| compound | functional | remark | result |
|---|---|---|---|
| Mo (110)/NaO (10-10) | r²SCAN+rVV10 | this method failed a lab check: work of separation | work of separation 3.84 J/m² |
| F-43m NbFeSb(110) on Fm-3m HfO2(110), fit 2 | r²SCAN+rVV10 with HSE06 band edges | - | valence offset (film less substrate) 3.10 eV; conduction offset (film less substrate) -1.07 eV |
| triclinic HfZrO4 (101) [baddeleyite (-101)] on a SrZn2P2 (10-11) substrate | r²SCAN+rVV10 with HSE06 band edges | - | valence offset (film less substrate) -3.51 eV; conduction offset (film less substrate) 0.417 eV |
| YScO3 (001) on a NaCl (110) substrate, fit 3 | r²SCAN+rVV10 with HSE06 band edges | - | valence offset (film less substrate) 1.30 eV; conduction offset (film less substrate) 0.913 eV |